Calculated properties

With rev-vdW-DF2 on r2SCAN+rVV10 geometries, we obtain for the reaction Si-C + H2S → Si-SH + H-C of one molecule with one Si-C bond in H-free amorphous silicon oxycarbide with 9 at.% C (Si$_{42}$C$_{10}$O$_{64}$ model) (attack at Si with 2 O and 2 C nearest neighbors, breaking a typical 1.89 Å bond to C, which has 4 Si neighbors and bond angles of 82°, 112° and 120° with that bond) (remark: the same calculation in r2SCAN+rVV10 missed its lab check on reaction energies; the glass is a bond-switching model) a reaction energy relative to the gas-phase molecule and the pristine glass (negative = exothermic) of 1.54 eV.
Calculations on hydrogen interstitial near the heterointerface of an amorphous La$_{2}$O$_{3}$ film on amorphous SiO$_{2}$ (site in a-SiO$_{2}$ at 2.4 Å from interface no. 1, bound to 1 O in the +1 state and to 1 Si in the -1 state, Fermi energy at the a-La$_{2}$O$_{3}$ valence band edge, vs. H$_{2}$ molecules) with HISS (remark: one site in one model; not checked against measurements) yield an E$_{f}$ (q = +1) of -1.85 eV and an E$_{f}$ (q = 0) of 2.30 eV.